DFT results

* orthorhombic CaCoOS [Cmc21, orthorhombic], neutral Co self-interstitial, 32-atom supercell, elemental reference states: r2SCAN meta-GGA E_f 2.2 eV
* orthorhombic ZrPtGa2 [Pnma, orthorhombic], neutral Pt on the Zr site, 32 atoms per supercell: r2SCAN meta-GGA average outward displacement of the defect's nearest neighbors -0.005 Å, largest atomic shift in the host crystal 0.123 Å
* monoclinic Ca2Pt2In3Sn [Cm, monoclinic], Zn on the In site (next to 5 Ca, 3 In, 3 Pt and 1 Sn), Zn doping level: 16.7%: GGA-PBEsol average DOS within approximately ±0.4 eV of the Fermi level 0.391 states/eV per atom
* triclinic Sr3PtSn3 [P-1, triclinic], La on the Sr site (15-fold site), 1 out of 12: GGA-PBEsol substitutional energy -0.4 eV
* trigonal Ga3AlP4 [P3m1, trigonal], Pb on the Al site (site 1 of 2), 1 out of 6: r2SCAN+rVV10 (remark: doubtful) total spin moment ms of the cell 0.125 Bohr magnetons, largest local magnetic moment (spin contribution) 0.015 Bohr magnetons
* tetragonal PtGaSi [P4/nmm, tetragonal], neutral Ga on the Si site, 24 atoms per supercell: r2SCAN+D3(BJ)-ATM average DOS within approximately ±0.4 eV of the Fermi level 0.330 states/eV per atom
* trigonal WMo3S6Te2 [P3m1, trigonal], Re on the Mo site (site 1 of 3), 1 out of 9: HSE06 hybrid DFT (remark: doubtful: it includes the strain energy of another functional's geometry) substitutional energy 1.7 eV
* tetragonal V6Ga2C [I4/mmm, tetragonal], (101) face, 17.6 Å thick film: r2SCAN meta-GGA average DOS within approximately ±0.2 eV of the Fermi level 0.771 states/eV per atom
* hexagonal BaMg6Ag4 [P-6m2, hexagonal]: GGA-PBEsol formation enthalpy -0.2 eV atom⁻¹
* hexagonal AuCu3 [P63/mmc, hexagonal], Co on the Cu site, 1 out of 18: GGA-PBEsol (remark: doubtful) average DOS within approximately ±0.4 eV of the Fermi level 0.441 states/eV per atom, total spin moment ms of the cell 1.139 Bohr magnetons
* triclinic GaAl5GeBN8 [P1, triclinic], dopants close together: rev-vdW-DF2 (remark: doubtful: it includes the strain energy of another functional's geometry) pair binding energy (negative = bound) -0.720 eV
* tetragonal Sr2Ti2AsSbOF2 [I4mm, tetragonal], S on the O site, 1 out of 4: HSE06 hybrid DFT (remark: doubtful: the cell isn't fully relaxed) average DOS within approximately ±0.4 eV of the Fermi level 0.107 states/eV per atom
* ScSb5Se3Te6 [Cm], sheet, 2 layers: HSE06+D3 (remark: doubtful) valence band maximum below the vacuum level 5.3 eV
* MoP [I41md], (110) surface, 7.9 Å film: BEEF-vdW average DOS within approximately ±0.2 eV of the Fermi level 0.852 states/eV per atom
* tetragonal Cs2TiBr5I [I4mm, tetragonal], neutral vacant Ti site, 36 atoms per supercell: r2SCAN+rVV10 calculated max. energy gap near EF 0.999 eV, calculated HOMO-LUMO gap 0.999 eV
* tetragonal Pb3Sn2SSe4 [I4/mmm, tetragonal], (100) face, 8.5 Å thick film: HSE06 hybrid DFT calculated direct band gap 1.364 eV